Interstitial molybdenum in 4H-silicon carbide [P6_3mc, No. 186] (4H polytype, charge +2, spin 1, about Cs symmetry, nucleus: Si with 4 C at 1.86 to 1.88 Å, 3.97 Å from the atom with the most spin) was studied in HSE06 (remark: the ground state is unsure; the isotropic part lacks core polarization), where its isotropic ²⁹Si hyperfine coupling a equals 6.34 MHz and its axial ²⁹Si hyperfine coupling b (A∥ = a + 2b) equals 0.21 MHz. The tin–sulfur complex (Sn_Si–S_Si) in Si (silicon) (charge +1, spin 1/2, about C3v symmetry, nucleus: Si with 4 Si at 2.36 Å, 5.86 Å from the atom with the most spin, mean of 6 alike) was studied in DD-PBE0 on HSE06 geometries (remark: probably depends on the cell's size; the isotropic part lacks core polarization), where its isotropic ²⁹Si hyperfine coupling a equals -15.6 MHz and its axial ²⁹Si hyperfine coupling b (A∥ = a + 2b) equals -0.48 MHz.